Calculations on AsNbTe (Immm, no. 71) with r²SCAN yield a minimum As–As interatomic distance of 2.64 Å, a d_NN(Nb–As) of 2.70 Å and a d_NN(Nb–Te) of 2.94 Å.
With r²SCAN, we obtain for Hf₂RhTa₂ (I4/mmm, no. 139) a minimum Ta–Ta interatomic distance of 2.79 Å and a d_NN(Hf–Rh) of 2.84 Å.
Calculations on Bi₂CoO₈Ru (Cmmm, no. 65) with r²SCAN+U yield a d_NN(Ru–O) of 1.95 Å, a d_NN(Co–O) of 1.97 Å and a d_NN(Bi–O) of 2.11 Å.
Calculations on AlCoFeGe (F4̄3m, no. 216) with r²SCAN yield a d_NN(Co–Al) of 2.46 Å and a d_NN(Fe–Ge) of 2.46 Å.
Calculations on Br₅ClIn₆ (Immm, no. 71) with r²SCAN+rVV10 yield a d_NN(In–Cl) of 3.32 Å and a d_NN(In–Br) of 3.35 Å.
Calculations on Ba₃LaTe₆Y₂ (C2/m, no. 12) with r²SCAN+rVV10 yield a d_NN(Y–Te) of 3.13 Å, a d_NN(La–Te) of 3.23 Å and a d_NN(Ba–Te) of 3.38 Å.
With r²SCAN, we obtain for FeGa₁₂Tb₄ (Im3̄m, no. 229) a d_NN(Fe–Ga) of 2.48 Å, a minimum Ga–Ga interatomic distance of 2.79 Å and a d_NN(Tb–Ga) of 3.02 Å.
Calculations on AlAuCaGa (Cmc2₁, no. 36) with r²SCAN yield a d_NN(Au–Al) of 2.67 Å, a d_NN(Ga–Al) of 2.67 Å and a d_NN(Ca–Au) of 2.98 Å.